Sn2PtS2Se4 (P3m1, no. 156), neutral sulfur vacancy (V_S) (next to 3 Sn), 36-atom cell, from the pure elements; r2SCAN+rVV10; E_form 1.95 eV
Al5P2As3 (C2, no. 5), (100) surface, 17.7 Å film; r²SCAN; ionization energy 5.15 eV
Hf2TiGeO8 (Pmmm, no. 47), niobium substitutional on titanium (Nb_Ti), 1 in 4; AM05 (remark: doubtful: it includes the strain energy of another functional's geometry); ΔE_sub 1.51 eV
La2AgSn2, thin (100)-oriented layer, about 8 Å thick (on the ordered crystal's own axes), with Ce for the outermost La; GGA-PBEsol; magnetization M 0.27 μB/atom
GaAl5P2As4 (P3m1, no. 156), neutral antisite aluminum on the phosphorus sublattice (Al_P) (next to 4 Al), 48-atom cell; r2SCAN+D3(BJ)-ATM (remark: doubtful); computed largest gap near EF 0.537 eV
Zr5GaSn2 (C2/c, no. 15), neutral zirconium vacancy (V_Zr) (6-fold site), 32-atom cell; GGA-PBEsol; DOS near EF (about ±0.4 eV) 1.038 states/eV per atom
LaPbSbO6 (P312, no. 149), (11-20) surface, 10.9 Å film; WC; electron affinity 5.02 eV
InGa4Al (C2/m, no. 12); r²SCAN; atomic volume 20.0 A^3/atom
IrRh2, thin (001)-oriented layer, about 11 Å thick; HSE; DOS near EF (about ±0.2 eV) 0.933 states/eV per atom
RbFeSe2 (C2/c, no. 15), arsenic substitutional on selenium (As_Se), 1 in 16; PET-OMat-S (machine-learned potential); ΔE_sub 1.02 eV
NaLi3Po4Se4S4 (C222, no. 21); HSE (remark: doubtful: it includes the strain energy of another functional's geometry); formation energy referenced to the I-4m2 phases of NaPoSeS and LiPoSeS 0.626 meV per atom
Pb2SnMgTeS3 (P-1); HSE; density 6.193 g/cm³; mean nearest-neighbor separation 2.766 Å; unit-cell parameter a 7.420 Å; lattice parameter b 8.245 Å; lattice parameter c 8.282 Å; average distance from Te to its 6 nearest neighbors 3.054 Å
Ca5Zn4Ga (P4/mmm, no. 123), (101) surface, 10.6 Å film; r²SCAN; surface energy per unit area 0.91 J m-2
In3Ga2N5 (Cm, no. 8), sulfur substitutional on nitrogen (S_N) (site 2 of 5), 1 in 15; r²SCAN (remark: doubtful); ΔE_sub 0.49 eV
BeO (P42/mnm), Se substituting for O, 1 in 16; r²SCAN; computed largest gap near EF 5.845 eV; computed highest occupied to lowest unoccupied eigenvalue gap 5.845 eV; vs lab value: undoped BeO (P63mc): band gap = 10.4 eV
Zr3FeAl3Si2 (P-62m, no. 189), (10-10) surface, 17.1 Å film; r²SCAN; mean nearest-neighbor separation 2.550 Å; separation of the film's two opposite outermost atomic planes 15.65 Å; shortest interatomic distance d_min 2.476 Å
HfPt2NiSi4 (Pm, no. 6), neutral antisite hafnium on the nickel sublattice (Hf_Ni), 32-atom cell, from the pure elements; LDA (remark: doubtful: it includes the strain energy of another functional's geometry); E_form 0.25 eV
Pt5AlSi (P4/mmm); r²SCAN; unit-cell parameter a 3.906 Å; lattice parameter c 6.916 Å
U3H2O10 (P-1, no. 2), nitrogen substitutional on oxygen (N_O) (site 5 of 5), 1 in 20; GGA-PBEsol; unit-cell parameter a 5.444 Å; lattice parameter b 5.849 Å; lattice parameter c 7.399 Å; average distance from the dopant site to its nearest neighbor 1.896 Å; ΔV/V (per-atom volumes) -0.243 %
Pt4Ni3Sn (I4/mmm, no. 139); HSE; computed E_gap 0.00 eV
Sc2S2Te (Immm, no. 71), (010) surface, 12.6 Å film; HSE; computed Eg (direct) 2.122 eV
VPd9Sn2 (P4/mmm, no. 123), silicon substitutional on tin (Si_Sn), 1 in 4; AM05 (remark: doubtful); total spin magnetic moment of the cell 1.722 Bohr magnetons
CrPt2Ni (P4/mmm, no. 123); GGA-PBEsol; bulk modulus 245 GPa
Ga2SSe2 (Imm2, no. 44), arsenic substitutional on selenium (As_Se), 1 in 18; LDA; computed largest gap near EF 1.222 eV; computed highest occupied to lowest unoccupied eigenvalue gap 0.000 eV